DFT results

Task: estimate the PBEsol result for Co at the Pt position in orthorhombic AgPtF4 (Fmmm) (substitution level 1/4) (remark: doubtful).
Answer: density of states within about 0.4 eV of the Fermi energy 0.851 states/eV per atom, electron spin polarization in an energy window around E_F -39.50 % and net spin magnetisation per cell 4.83 μB

Q: What does r2SCAN give for cubic Zn4Pt4Sr3 (I-43m)?
A: The density of states within about 0.4 eV of the Fermi energy is 0.354 states/eV per atom.

Q: What does PBEsol+SOC give for tetragonal TiTe4 (P4/mcc)?
A: The density of states within about 0.4 eV of the Fermi energy is 0.340 states/eV per atom.

Q: What does SG4 give for a neutral Al vacancy (next to 6 Al, 2 Pt and 6 Rh) in Rh5PtAl6 (Cmmm) (36-atom cell)?
A: The density of states within about 0.4 eV of the Fermi energy is 0.287 states/eV per atom.

Q: What does HSE12s give for W at the Ta position (next to 8 Ta) in orthorhombic PtTa8 (Fmmm) (substitution level 1/32)?
A: The density of states within about 0.4 eV of the Fermi energy is 0.698 states/eV per atom.

Q: What does PBEsol give for neutral O in an interstitial position in hexagonal Al2Ag3Au3 (P-62m) (supercell size: 24 atoms)?
A: The density of states within about 0.4 eV of the Fermi energy is 0.206 states/eV per atom.

Q: What does LDA give for triclinic Ag2Mg13 (P-1)?
A: The density of states within about 0.4 eV of the Fermi energy is 0.356 states/eV per atom.

Task: estimate the r2SCAN result for a neutral vacancy on the Ag sublattice (8-fold site) in orthorhombic Ag3FeF7 (Cmmm) (supercell size: 33 atoms) (remark: not the ground state).
Answer: density of states within about 0.4 eV of the Fermi energy 0.262 states/eV per atom, electron spin polarization in an energy window around E_F 79.94 %, net spin magnetisation per cell 11 μB and largest on-site spin moment 4.138 μB